Computed values

optB86b-vdW predicts that Cd₄SSe₂Te (space group No. 25) has a calculated smallest valence-to-conduction band gap at the same k-point of 0.373 eV.